Calculations on gaseous ScCl2(NEt2)⁻ (doublet, anion of: dichloro(diethylamido)scandium) with ωB97X-D3(BJ) yield a zero-point energy of 3.800 eV.
Calculations on one CO molecule in amorphous TiSi2O6 (at one cell's lowest site, centred 3.06 Å from the nearest atom of the undisturbed glass, closest contact C to O 2.88 Å) with r²SCAN on r²SCAN+rVV10 geometries (remark: not checked against measurements; a learned potential made the glass) yield a solution energy (from the free gas, negative if bound) of -0.08 eV.
With r²SCAN+rVV10 with HSE06 band edges, we obtain for interstitial C in Al2SbAs (space group P-4m2) (an ordered alloy) (remark: a lower state may be missing; spin-orbit coupling matters here, and is left out) a transition level above valence band (+1/0) of 0.27 eV, a transition level below conduction band (+1/0) of 1.06 eV, a transition level above valence band (0/-1) of 0.99 eV and a transition level below conduction band (0/-1) of 0.34 eV.
Calculations on the iron-lithium pair (Fe_{Ga}–Li_{i}) in hexagonal GaN (charge 0, spin 2, about Cs symmetry, nucleus: Ga with 4 N at 1.92 to 2.00 Å and 1 Li at 2.36 Å, 3.39 Å from the atom with the most spin, mean of 2 alike) with r²SCAN on HSE06 geometries yield a quadrupole coupling eQVzz/h of ⁶⁹Ga of 17.3 MHz and a net spin on the atom (in its Voronoi cell) of 0.005 electrons.
Calculations on a C atom (in a molecule with no bond to the surface; bonded to 2 H, N and C) of intact adsorbed (3-aminopropyl)triethoxysilane on hydroxylated α-Al2O3 (0001) facet with bridge-bonded OH at a surface concentration of 15.3/nm² (coverage 0.73 per nm²) with r²SCAN+rVV10 yield a shortest bond length C-H of 1.09 Å, a longest bond length C-H of 1.10 Å, a bond length C-N of 1.46 Å, a bond length C-C of 1.53 Å and a height above the adsorbate-free surface's top heavy atom of 3.9 Å.
With HSE06 ΔSCF on r²SCAN+rVV10 geometries, we obtain for a C atom (in C4H10N; bonded to 3 H and C; one of 2 alike) of the adsorbed product of the step SiH2(NEt2)2 → SiH2(NEt2)* + NEt2* on bare Ge(100), with buckled dimers (p(2×2)) (coverage 0.78 per nm²) (remark: not checked against measurements; the product may have lower forms) a core-level C 1s binding-energy shift (relative to C bonded to 3 H and C in gaseous SiH2(NEt2)2) of -0.62 eV.
Calculations on a Si dangling bond (backed by three Si, a centre of the Pb family) near the interface of SiO2 on (110) silicon (0.9 Å into the Si from interface 1, total charge 0, reaction: Si• + NH3 → Si-NH2 + H) with RPBE (remark: one path at one site in one model; the bonds that change differ from those named; the released atom ends up bonded, not free; the products have a lower arrangement; not checked against measurements) yield a reverse barrier of 0.15 eV.
With DFT-HSE06, we obtain for the silicon-silicon pair (Si_{Ga}–Si_{Ga}) in zinc blende GaP (space group F-43m) (in its lowest form at each charge) (remark: not checked against measurements) a relaxation volume (charge +1, Fermi level at the valence band top) of -6.6 Å³, a relaxation volume (charge +1, Fermi level at the conduction band bottom) of -9.8 Å³, a slope of the formation energy with tensile biaxial strain in the (001) plane (charge +1, Fermi level at the valence band top, minimum over orientations) of -44 meV/%, a slope of the formation energy with tensile biaxial strain in the (001) plane (charge +1, Fermi level at the valence band top, maximum over orientations) of 84 meV/%, a slope of the formation energy with tensile strain under uniaxial stress along [110] (charge +1, Fermi level at the valence band top, minimum over orientations) of -87 meV/% and a slope of the formation energy with tensile strain under uniaxial stress along [110] (charge +1, Fermi level at the valence band top, maximum over orientations) of 43 meV/%.
With rev-vdW-DF2, we obtain for O atom adsorbed on the Ir(100) surface a shortest bond from adsorbate O to surface Ir of 1.92 Å.
Calculations on the V_Ti–He complex in cubic titanium carbide (TiC) (space group Fm-3m) (He next to 5 Ti and 14 C, host C displaced off the lattice sites) with DFT-r2SCAN (remark: not checked against measurements; the lone vacancy reconstructs, with host C displaced off the lattice sites) yield a binding energy of interstitial He to the vacancy (positive if they attract, without zero-point energy) of 3.26 eV and a binding energy of interstitial He to the vacancy (positive if they attract, with zero-point energy) of 3.29 eV.
With HSE06 on r²SCAN geometries, we obtain for an O atom (bonded to 2 In and 1 Ga; to 3 In and 1 Ga without the defect; 2.49 Å from the defect) at an O vacancy with one H 2.8 Å away (charge -1; as H on metal; the missing O was bonded to 1 In, 1 Ga and 2 Zn; the metals nearest to the vacant site are Ga at 1.5 Å, In at 1.8 Å, Zn at 2.7 Å, Zn at 2.9 Å and Zn at 3.0 Å) in amorphous In-Ga-Zn-O (In:Ga:Zn = 3:1:2) (remark: such values missed their lab check; a learned potential made the glass; it may ionize in a larger cell; metals trap two of the electrons, and in HSE06 such forms are almost never as stable as charge +1) a quadrupole coupling C_Q of ¹⁷O of -3.30 MHz.
With B2GP-PLYP-D3(BJ)//ωB97X-D3(BJ), we obtain for the gas-phase dissociative ionization e⁻ + TePhCl → TeCl + Ph⁺ + 2 e⁻ (remark: not checked against measurements) a thermochemical threshold energy at 0 K of 10.94 eV.